| compound | case | method | shortest Ta-Si distance from the solute [Å] | shortest Ta-W distance from the solute [Å] | Bader charge of the tantalum solute [e] | Ta solute Voronoi volume [Å3] |
|---|---|---|---|---|---|---|
| Ta_W at the (114)[1-10] symmetric tilt grain boundary in C11b WSi2 | most energetically favourable site, 1 impurity atom per 0.82 nm² | r2SCAN meta-GGA | 2.57 | 3.00 | 1.00 | 14.7 |